Computed values

amorphous InGaZnO4 of low density (5.53 g/cm³), In atom (bonded to 6 O; 3.70 Å from the defect) at interstitial H (charge -1; as H on metal; nearest metals In at 1.8 Å, In at 2.1 Å, Zn at 2.9 Å, In at 3.4 Å and In at 3.5 Å) by DFT-r2SCAN (remark: not checked against measurements; a learned potential made the glass; usually not the lowest form at this charge; without the cell's charged background, about 0.2 eV higher per unit of positive charge; with the core hole its sign may differ) → initial-state In 1s core-level binding energy shift relative to the In average in the defect-free film 0.34 eV, ΔE$_B$(In 1s, initial state) with respect to the same site in the defect-free cell -0.03 eV